Calculated properties

* CsMgAcF<sub>6</sub> (Imma): r2SCAN shifted to the HSE06 gap onset of direct absorption at 1 per μm 8.40 eV, calculated onset above band gap 0.12 eV, onset of direct absorption at 10 per μm 9.73 eV, direct absorption at 589 nm 0.00 per μm, efficiency of an ideal solar cell 0.5 μm thick by direct absorption 0.0 %
* NiIr3 (R-3m): r2SCAN unscreened plasma energy of free electrons 7.99 eV, least unscreened plasma energy over polarisations 7.31 eV, plasmonic quality −ε1/ε2 at 633 nm 0.77, sunlight absorbed by an opaque piece 21 %, daylight through a 10 nm film 12 %, width of hyperbolic range 0.00 eV
* RbLiAg<sub>2</sub>Te<sub>2</sub> (C2/m): r2SCAN with spin–orbit coupling valence spin splitting 0.00 meV, valence spin splitting coefficient α 0.00 eV Å, conduction spin splitting 0.00 meV, conduction spin splitting coefficient α 0.00 eV Å
* CaAg9Bi2 (R-3m): r2SCAN quadrupole coupling size (Bi) 165 MHz, highest NQR line (Bi) 27.6 MHz